DFT results

When CaCl$_{4}$CuRb [P2$_{1}$/m] is calculated with r²SCAN+rVV10, the average volume per atom is 25.3 Å^3/atom.

When TiZn16 [Cmcm] is calculated with r2SCAN, the C$_{11}$ is 140 GPa, the C$_{12}$ is 78.1 GPa, the C$_{13}$ is 79.4 GPa, the C$_{22}$ is 120 GPa, the C$_{23}$ is 73.8 GPa and the C$_{33}$ is 147 GPa.

We ran r2SCAN on Ga$_{2}$Mg$_{5}$Sn [I4/mcm] and found that its imaginary part of the dielectric constant due to interband transitions at 3 eV is 14 and its imaginary part of the dielectric constant due to interband transitions at 5 eV is 2.8.

We ran r²SCAN+rVV10 on As$_{2}$Cs$_{2}$InLi [Ibam] and found that its convex hull distance ΔE$_{hull}$ is 8 meV per atom, its energy of cohesion is 2.71 eV/atom and its density is 4.85 g/cm^3.